Simulation summary

| compound | method | remark | energy of the defect at the boundary minus that of the same defect in bulk WSi2 [eV] |
|---|---|---|---|
| diffusion of the pair of substitutional S and a vacancy on Si sites along the (211) twin boundary in C11b WSi2 | PBEsol | not checked against measurements | -1.34 |